- TiPtGa in P63/mmc: r2SCAN+rVV10 formation energy -0.90 eV per atom
- cubic Cu6FeO8 in Fm-3m: r2SCAN meta-GGA formation energy -0.84 eV per atom
- orthorhombic LaZnGe2 in Cmcm: r2SCAN meta-GGA formation energy -0.60 eV per atom
- Tl2CuMoF6 in Fm-3m: HSE06 hybrid DFT formation energy -1.99 eV per atom
- HfIrBe in P-62m: r2SCAN meta-GGA formation energy -0.66 eV per atom
- hexagonal ordered WBr1.5Cl1.5 in P-62m: r2SCAN+U+rVV10 formation energy -0.84 eV per atom
- CoIr2Pd2 in R-3m: r2SCAN meta-GGA formation energy 0.01 eV per atom
- monoclinic Na2NiTiO4 in P2/c: r2SCAN+U formation energy -2.31 eV per atom
- monoclinic manganese disulfide in P21/m: GGA-PBE formation energy -0.58 eV per atom; vs experiment: MnS2 (Pa-3): formation enthalpy -223.9 kJ/mol (298 K)
- rhombohedral Zn3FeInO6 in R3m: r2SCAN+U formation energy -1.74 eV per atom
- triclinic (CHNCl2)(Cl2) in P-1: r2SCAN+D4 formation energy -0.17 eV per atom
- Ba2Mn2Sb2O in P63/mmc: r2SCAN meta-GGA formation energy -1.39 eV per atom
- cubic KTl2CrF6 in Fm-3m: r2SCAN+U formation energy -2.66 eV per atom
- rhombohedral Rb3GdCu2S4 in R-3m: r2SCAN meta-GGA formation energy -1.33 eV per atom
- MnBrCl2 in Immm: r2SCAN+U formation energy -1.06 eV per atom
- Hf8B3Te6 in R-3m: r2SCAN+rVV10 formation energy -0.85 eV per atom
- orthorhombic LuAgTeSe in P212121: r2SCAN+D4 formation energy -1.16 eV per atom
- tetragonal ZrTa8Te in P4/nmm: GGA-PBE formation energy -0.10 eV per atom
- double perovskite Sr2CaTeO6: r2SCAN meta-GGA formation energy -2.62 eV per atom
- orthorhombic Rb2Be3(CN2)4 in C222: r2SCAN meta-GGA formation energy -0.58 eV per atom
- orthorhombic Li6CoAl3 in Pmm2: GGA-PBE formation energy -0.18 eV per atom
- monoclinic ScCrHfO5 in Cc: GGA-PBE formation energy -2.93 eV per atom
- monoclinic Ni9Al2O12 in C2/m: r2SCAN+U formation energy -1.66 eV per atom
- tetragonal Tl3Zn2F7 in I4/mmm: r2SCAN meta-GGA formation energy -2.28 eV per atom
- YRu3B2 in P6/mmm: r2SCAN meta-GGA formation energy -0.51 eV per atom
- NaBF4 in I41/a: r2SCAN meta-GGA formation energy -3.16 eV per atom; vs experiment: NaBF4 (Cmcm): formation enthalpy -1844.7 kJ/mol (298 K)
- orthorhombic Cr2F7 in Imma: r2SCAN meta-GGA formation energy -2.86 eV per atom
- orthorhombic Ca3SnH2 in Cmcm: r2SCAN meta-GGA formation energy -0.75 eV per atom
- monoclinic LiLa2IrO6 in P21/c: GGA-PBE formation energy -2.34 eV per atom
- K2CuN in Pnma: HSE06 hybrid DFT formation energy 0.23 eV per atom
- monoclinic FeSbOF6 in C2: r2SCAN+U formation energy -2.34 eV per atom
- monoclinic Pt4Sb2Te2Cl in P2/m: r2SCAN meta-GGA formation energy -0.44 eV per atom